Calculated properties

Within r2SCAN+rVV10, the band of the rock of BH2 bonded to two Si (mixed with the twist of BH2 bonded to two Si; one mode per cell) at the reacting site after the step B2H6(g) → BH3* + BH3(g) (at the two atoms of one dimer (bare Si and bare Si)) on Si(001)-(2×1) slab with the remaining surface sites passivated by hydrogen (cell area 2.4 nm²) (remark: the product may have lower forms) is found to have a share of the named motion in the band of 65 %.

The band of the rock of CH3 bonded to N (mixed with the N-C stretch of CH2 bonded to C and N; rock of CH3 bonded to C; the higher in wavenumber of 2 such; 2 modes per cell) at the reacting site after the step O-H* + Hf(NEtMe)4 → O-Hf(NEtMe)3* + HNEtMe on amorphous SiO2 surface carrying 4.1 × 10¹⁴ OH/cm² (cell area 1.5 nm²) was studied in r2SCAN+rVV10 (remark: one small patch, and a learned potential made the glass; the product may have lower forms), where its share of the named motion in the band equals 39 %.

Within r2SCAN+rVV10, the band of the bend of OH bonded to two Hf (mixed with the Hf-O stretch of OH bonded to two Hf; the 5th highest in wavenumber of 5 such; one mode per cell) at the reacting site after the step (O)2HfCl2* + H2O → (O)2HfCl(OH)* + HCl (earlier: HfCl4 binds at O-H and loses Cl as HCl, then the grafted group loses Cl as HCl to another O-H) on hydroxylated (-111) face of monoclinic-phase HfO2 with singly coordinated OH at 2.3 nm⁻² and bridging OH at 2.3 nm⁻² (cell area 1.3 nm²) (remark: the product may have lower forms) is found to have a share of the named motion in the band of 47 %.

Within r2SCAN+rVV10, the band of the twist of NH2 bonded to Hf and Si (mixed with the wag of NH2 bonded to Hf and Si; 2 modes per cell) at the reacting site before the step N-HfCl3* + NH3 → N-HfCl2(NH2)* + HCl (earlier: HfCl4 binds at N-H and loses Cl as HCl) on β-Si3N4(0001) with 6.0 NH2/nm² and 6.0 NH/nm² (cell area 1.5 nm²) is found to have a share of the named motion in the band of 67 %.

Within r2SCAN+rVV10, the band of the antisymmetric Mo-F stretch of F bonded to Mo (mixed with the bend of OH bonded to two Al; the lower in wavenumber of 2 such; one mode per cell) at the reacting site after the step O-H* + MoF6 → O-MoF5* + HF on hydroxylated α-Al2O3(0001), with 15.3 bridging OH per nm² (1.4 nm² cell) (remark: the product may have lower forms; less sure, as it couples to atoms that were held) is found to have a share of the named motion in the band of 46 %.